Calculated properties

With r²SCAN with semicore states, we obtain for an O atom (bonded to 2 In and 2 Zn at 1.99 to 2.31 Å) in low-density a-InGaZnO4 (ρ = 4.75 g/cm³) (undefected host, quenched structure no. 3) (remark: such values missed their lab check; a learned potential made the glass) a ¹⁷O C_Q of 2.29 MHz.